Computed values

With DFT (LDA), we obtain for the (11-20) surface of LaIrZn (space group P-6m2) (6.5 Å film) an electron work function of 3.71 eV.
Calculations on D019 WIr3 with r²SCAN+D3(BJ)-ATM (remark: doubtful) yield a density of states within about 0.2 eV of the Fermi energy of 0.494 states/eV per atom.
With DFT (PBEsol), we obtain for the (110) surface of Ti8Ta (space group I4/mmm) (12.2 Å film) a γ_surf of 1.79 J/m^2.
Calculations on the neutral Se vacancy (V_Se) in Ag1 Cs1 Mg1 Se2 (space group C2/m, monoclinic) (30-atom cell, chemical potentials of the pure elements) with DFT (PBEsol) yield a formation enthalpy of 2.61 eV.
Calculations on an Al1 Zn3(11-20) slab (space group R-3m, rhombohedral) (d_slab = 7.0 Å) with DFT (LDA) yield a density of states within about 0.2 eV of the Fermi energy of 0.398 states/eV per atom.
Calculations on Ag1 Ca2 (space group I4/mmm, tetragonal) with MACE-MPA-0 (machine-learned potential) yield a B_0 of 24 GPa.
With DFT (r2SCAN), we obtain for the neutral Co vacancy (V_Co) (site 5 of 7) in Co7 Ge2 Pd1 Si2 (space group Pm, monoclinic) (calculated in a cell of 24 atoms) an average outward movement of the atoms coordinating the defect site of -0.015 Å and a maximum atomic displacement in the host lattice of 0.186 Å.
With hybrid DFT (HSE06), we obtain for Ag substituting for Cu (Ag_Cu) (4-fold site) in Cu5 Mg1 O8 (space group I-4m2, tetragonal) (on 1 of 10 sublattice sites) (remark: not the ground state) a density of states within about 0.4 eV of the Fermi energy of 0.100 states/eV per atom, a spin polarisation in the vicinity of the Fermi level of -94.73 %, a total spin moment per cell of 18 Bohr magnetons and a largest local spin magnetic moment μ_spin of 1.088 Bohr magnetons.
Calculations on the (101) surface of Ba2Rh (space group P42/mnm) (7.7 Å film) with hybrid DFT (HSE06) yield a density of states within about 0.2 eV of the Fermi energy of 0.737 states/eV per atom.
Calculations on a neutral Zr-on-Sb antisite (5-fold site) in Zr2PdSb3 (space group P-4m2) (24-atom cell, from the pure elements) with DFT (PBEsol) yield a formation enthalpy of 2.21 eV.
With hybrid DFT (HSE06), we obtain for an Ir8 Rh1(100) slab (space group I4/mmm, tetragonal) (d_slab = 12.2 Å) an electron work function of 4.72 eV.
With r²SCAN+D3(BJ), we obtain for the (0001) surface of HfPd3 (space group R-3m) (4.6 Å film) a density of states within about 0.2 eV of the Fermi energy of 0.559 states/eV per atom.
With DFT (LDA), we obtain for W substituting for Ta (W_Ta) in Nb1 Ru6 Ta2 Ti3 (space group P-3m1, trigonal) (on 1 of 8 sublattice sites) a density of states within about 0.4 eV of the Fermi energy of 1.100 states/eV per atom.
Calculations on Zr substituting for Co (Zr_Co) in L12 TaCo3 (on 1 of 24 sublattice sites) with r²SCAN+rVV10 yield an energy of substitution of 1.69 eV.
Calculations on an InRhO3 perovskite(001) slab (d_slab = 5.3 Å) with DFT (PBEsol) yield an electron affinity (EA) of 5.10 eV.
With HISS, we obtain for Cd4Se3Te (space group R3m) a calculated band gap E_g of 1.21 eV.
With HISS, we obtain for the (100) surface of KCd2F5 (space group Immm) (5.2 Å film) a calculated band gap E_g of 5.76 eV.
Calculations on the neutral Cd vacancy (V_Cd) (next to 4 Se) in Cd2 Hg1 Se1 Te2 (space group P3m1, trigonal) (calculated in a cell of 36 atoms) with DFT (r2SCAN) (remark: doubtful: the moment doesn't fit the electron count, so bands are partly filled on this k-mesh) yield a total spin moment per cell of 0.939 Bohr magnetons and a largest local spin magnetic moment μ_spin of 0.128 Bohr magnetons.
With hybrid DFT (HSE06), we obtain for Au4 Co1 Ru4 (space group I4/mmm, tetragonal) a calculated band gap E_g of 0.00 eV.
Calculations on Zn substituting for In (Zn_In) (next to 1 Cl and 5 I) in ordered InCl0.25I0.75 (space group Cmmm, orthorhombic) (on 1 of 16 sublattice sites) with DFT (PBEsol) yield a calculated energy of the lowest unoccupied state relative to the highest occupied state of 0.000 eV.
With DFT (r2SCAN), we obtain for Ag3Al5 (space group P3m1) a density of states within about 0.4 eV of the Fermi energy of 0.337 states/eV per atom.
Calculations on an Au1 Ba1 O2(11-20) slab (space group R-3m, rhombohedral) (d_slab = 4.2 Å) with DFT (r2SCAN) yield a γ_surf of 0.41 J/m^2.
With DFT (r2SCAN), we obtain for Ge substituting for O (Ge_O) (next to 2 V) in Hf1 O7 V2 (space group Pa-3, cubic) (on 1 of 28 sublattice sites) (remark: doubtful: differences from other cells or methods may come from unequal k-meshes, smearings or other settings) a largest local spin magnetic moment μ_spin of 0.497 Bohr magnetons.
Calculations on In2 N1 Ni6 (space group Fm-3m, cubic) with WC yield a density of states within about 0.4 eV of the Fermi energy of 0.631 states/eV per atom.
With hybrid DFT (HSE06), we obtain for Au5 Ir1 (space group P-1, triclinic) a density of states within about 0.4 eV of the Fermi energy of 0.284 states/eV per atom and a spin polarisation in the vicinity of the Fermi level of -3.02 %.
Calculations on Al18 Ni3 Ta2 Ti1 (space group C2, monoclinic) with DFT (PBEsol) yield a formation energy per atom of -0.26 eV atom⁻¹.
Calculations on As substituting for Sb (As_Sb) (3-fold site) in orthorhombic Sb2S3 (on 1 of 16 sublattice sites) with HSE06+D3(BJ) yield a calculated widest gap in the density of states around E_F of 1.663 eV and a calculated energy of the lowest unoccupied state relative to the highest occupied state of 1.663 eV. In experiments on undoped Sb2S3 (orthorhombic, Pnma), the band gap is 1.72 eV (298 K, direct).
Calculations on an Ag8 As1(100) slab (space group I4/mmm, tetragonal) (d_slab = 4.3 Å) with DFT (r2SCAN) (remark: doubtful) yield a density of states within about 0.2 eV of the Fermi energy of 0.404 states/eV per atom.
Calculations on Mg1 N4 W2 Zn1 (space group Imm2, orthorhombic) with DFT (r2SCAN) yield a crystallographic density D_x of 10.87 g/cm³, an average nearest-neighbor distance of 2.133 Å, an a of 2.913 Å, a lattice parameter b of 21.37 Å, a unit-cell parameter c of 5.038 Å and a mean interatomic distance between magnesium and its 6 nearest neighbouring atoms of 2.165 Å.
With DFT (r2SCAN), we obtain for Co6 Ga1 Ge1 Nb4 (space group P-6m2, hexagonal) a crystallographic density D_x of 9.271 g/cm³, an average nearest-neighbor distance of 2.482 Å, an a of 4.860 Å, a unit-cell parameter c of 15.20 Å and a mean interatomic distance between gallium and its 6 nearest neighbouring atoms of 2.394 Å.
With hybrid DFT (HSE06), we obtain for Mg3 S1 Se2 (space group Cc, monoclinic) an a of 7.159 Å, a lattice parameter b of 12.41 Å, a unit-cell parameter c of 7.155 Å, a crystallographic density D_x of 2.913 g/cm³, an average nearest-neighbor distance of 2.494 Å and an angle β between the conventional lattice vectors a and c of 109.4 °.
Calculations on the (010) surface of Ti3VC2N2 (space group C2/m) (7.5 Å film) with hybrid DFT (HSE06) yield an electron work function of 3.60 eV.